Calculated properties

Calculations on tetragonal Cu1 Ni1 Pd6 (space group P4/mmm, tetragonal) with r2SCAN yield a density of states within about 0.4 eV of the Fermi energy of 1.085 states/eV per atom, a spin polarisation of the electronic states near the Fermi level of -37.68 % and a maximum spin magnetic moment on a single atom of 1.082 μ_B.

Calculations on orthorhombic La2 Mg1 Sn8 (space group Cmmm, orthorhombic) with r2SCAN yield a density of states within about 0.4 eV of the Fermi energy of 0.523 states/eV per atom.